DFT results

GaAs(110) surface without adsorbates, reaction Mg (adatom) + Ga (top layer) → Mg (top layer) + Ga (adatom) (incorporation of an adatom), 1.35 nm² surface cell by r²SCAN+rVV10 => ⟨r⟩ of the Mg–host bonds with Mg in the adatom position 2.90 Å, average Mg–host bond length for Mg in the top layer 2.58 Å